Computed values

When tetragonal Sc2RhIr [P4/mmm, tetragonal] is calculated with r2SCAN, the unscreened free-electron (Drude) plasma energy is 4.19 eV, the first (lowest) plasmon energy is 11.35 eV, the quasi-static Q_LSPR (−ε_1/ε_2) at 633 nm is 0.73, the solar absorptance α_s (opaque) is 39 %, the visible light transmission (VLT) through a 10 nm film is 44 % and the bandwidth of hyperbolic dispersion is 0.00 eV. We ran r2SCAN+rVV10 on La6SbAs2Se3 [C2/m] and found that its unscreened free-electron (Drude) plasma energy is 3.64 eV, its minimum unscreened ħω_p over polarizations is 3.41 eV, its first (lowest) plasmon energy is 1.40 eV, its width of the transparent region above the plasmon frequency is 0.39 eV, its solar absorptance α_s (opaque) is 60 % and its visible light transmission (VLT) through a 10 nm film is 59 %. We ran r2SCAN on tetragonal Mg2Pd4Pt2P [I4/mmm, tetragonal] and found that its unscreened free-electron (Drude) plasma energy is 3.98 eV, its minimum unscreened ħω_p over polarizations is 3.89 eV, its first (lowest) plasmon energy is 16.58 eV, its quasi-static Q_LSPR (−ε_1/ε_2) at 633 nm is 0.48, its solar absorptance α_s (opaque) is 39 % and its visible light transmission (VLT) through a 10 nm film is 32 %. When tetragonal Ni5SnS [P4/mmm, tetragonal] is calculated with r2SCAN, the unscreened free-electron (Drude) plasma energy is 4.01 eV, the minimum unscreened ħω_p over polarizations is 3.81 eV, the first (lowest) plasmon energy is 19.36 eV, the quasi-static Q_LSPR (−ε_1/ε_2) at 633 nm is 0.29, the solar absorptance α_s (opaque) is 41 % and the visible light transmission (VLT) through a 10 nm film is 28 %. When tetragonal Sc5Au4In [P4/mmm, tetragonal] is calculated with r2SCAN, the unscreened free-electron (Drude) plasma energy is 4.69 eV, the minimum unscreened ħω_p over polarizations is 4.27 eV, the first (lowest) plasmon energy is 12.04 eV, the quasi-static Q_LSPR (−ε_1/ε_2) at 633 nm is 0.11, the solar absorptance α_s (opaque) is 45 % and the visible light transmission (VLT) through a 10 nm film is 44 %. We ran r2SCAN on orthorhombic Mg5Ir6Si [Immm, orthorhombic] and found that its unscreened free-electron (Drude) plasma energy is 6.11 eV, its minimum unscreened ħω_p over polarizations is 5.89 eV, its first (lowest) plasmon energy is 19.39 eV, its quasi-static Q_LSPR (−ε_1/ε_2) at 633 nm is 0.05, its solar absorptance α_s (opaque) is 34 % and its visible light transmission (VLT) through a 10 nm film is 32 %. When hexagonal DyMgIn [P-62m, hexagonal] is calculated with r2SCAN, the unscreened free-electron (Drude) plasma energy is 1.77 eV, the minimum unscreened ħω_p over polarizations is 1.41 eV, the first (lowest) plasmon energy is 12.24 eV, the quasi-static Q_LSPR (−ε_1/ε_2) at 633 nm is 0.18, the solar absorptance α_s (opaque) is 40 % and the visible light transmission (VLT) through a 10 nm film is 19 %. We ran r2SCAN on tetragonal Ca2Au3Zn4Sn [P-4m2, tetragonal] and found that its unscreened free-electron (Drude) plasma energy is 5.36 eV, its minimum unscreened ħω_p over polarizations is 2.95 eV, its first (lowest) plasmon energy is 10.98 eV, its quasi-static Q_LSPR (−ε_1/ε_2) at 633 nm is 0.56, its solar absorptance α_s (opaque) is 28 % and its visible light transmission (VLT) through a 10 nm film is 25 %. We ran r2SCAN on cubic plutonium hexaboride [Pm-3m, cubic] and found that its unscreened free-electron (Drude) plasma energy is 1.38 eV, its first (lowest) plasmon energy is 18.42 eV, its solar absorptance α_s (opaque) is 59 %, its visible light transmission (VLT) through a 10 nm film is 48 % and its mean imaginary part of the interband dielectric function from 800 to 2500 nm is 19. When Pd2TiTe3 [P21/m] is calculated with r2SCAN+rVV10, the unscreened free-electron (Drude) plasma energy is 2.59 eV, the minimum unscreened ħω_p over polarizations is 1.59 eV, the first (lowest) plasmon energy is 16.38 eV, the solar absorptance α_s (opaque) is 54 %, the visible light transmission (VLT) through a 10 nm film is 29 % and the bandwidth of hyperbolic dispersion is 0.00 eV. We ran r2SCAN on monoclinic Ba2AgGa [P21/m, monoclinic] and found that its unscreened free-electron (Drude) plasma energy is 1.38 eV, its minimum unscreened ħω_p over polarizations is 0.87 eV, its first (lowest) plasmon energy is 8.01 eV, its quasi-static Q_LSPR (−ε_1/ε_2) at 633 nm is 0.27, its solar absorptance α_s (opaque) is 47 % and its visible light transmission (VLT) through a 10 nm film is 38 %. We ran r2SCAN on tetragonal Hf2TiAlN [P4/mmm, tetragonal] and found that its unscreened free-electron (Drude) plasma energy is 2.37 eV, its minimum unscreened ħω_p over polarizations is 2.23 eV, its first (lowest) plasmon energy is 14.42 eV, its solar absorptance α_s (opaque) is 47 %, its visible light transmission (VLT) through a 10 nm film is 22 % and its bandwidth of hyperbolic dispersion is 0.00 eV.